Calculated properties

Calculations on VB2 (space group P63/mmc) with r2SCAN yield a density of states N(E) averaged over approximately E<sub>F</sub> ± 0.4 eV of 0.210 states/eV per atom.

With r²SCAN+rVV10, we obtain for MgSc<sub>3</sub>Co<sub>2</sub> (space group P4/mmm, #123) a density of states N(E) averaged over approximately E<sub>F</sub> ± 0.4 eV of 0.429 states/eV per atom, a spin polarization P close to the Fermi level of 47.43 % and a largest on-site spin moment of 1.274 μB.

With r2SCAN, we obtain for Cd<sub>3</sub>HgSn<sub>4</sub>S<sub>4</sub> (space group Cm, #8) a density of states N(E) averaged over approximately E<sub>F</sub> ± 0.4 eV of 0.197 states/eV per atom.

Calculations on Ti<sub>3</sub>Mo<sub>2</sub>Si<sub>3</sub>C<sub>8</sub> (space group P3m1, #156) with SCAN yield a density of states N(E) averaged over approximately E<sub>F</sub> ± 0.4 eV of 0.319 states/eV per atom.

Calculations on Sn<sub>7</sub>Si<sub>5</sub>C<sub>2</sub> (space group R3m, #160) with r²SCAN+SOC yield a density of states N(E) averaged over approximately E<sub>F</sub> ± 0.4 eV of 0.271 states/eV per atom.

With v2-sregTM, we obtain for Hf3ZrPd2 (space group P4mm) a density of states N(E) averaged over approximately E<sub>F</sub> ± 0.4 eV of 0.696 states/eV per atom.

With HSE06, we obtain for La2 Pt1 Ru1 Si6 (space group Amm2) a density of states N(E) averaged over approximately E<sub>F</sub> ± 0.4 eV of 0.261 states/eV per atom, an arithmetic mean of the Voigt and Reuss shear moduli of 72.47 GPa, an E<sub>VRH</sub> of 182.8 GPa, a largest normal-mode wavenumber at the simulation cell's Brillouin-zone center of 423.5 cm^-1, a Voigt-Reuss-Hill Poisson ratio ν<sub>VRH</sub> of 0.261 and an isotropic aggregate V<sub>P</sub> of 5.725 km s⁻¹.

Calculations on Cd3N2 (space group C2/m) (on the lattice of Ca3N2) with PBEsol yield a density of states N(E) averaged over approximately E<sub>F</sub> ± 0.4 eV of 0.202 states/eV per atom.